Computed values

[DFT-r2SCAN] amorphous Ga-Zn oxide (Ga:Zn = 2:1), Ga atom (bonded to 4 O; 3.44 Å from the defect) at an O vacancy with one H 3.4 Å away (charge +1; as H on metal; the missing O was bonded to 2 Ga and 1 Zn; the metals nearest to the vacant site are Ga at 1.7 Å, Ga at 2.0 Å, Zn at 2.1 Å, Ga at 3.3 Å and Zn at 3.4 Å) (remark: such values missed their lab check; a learned potential made the glass): quadrupole coupling C_Q of ⁷¹Ga = 15.3 MHz, field-gradient asymmetry η = 0.47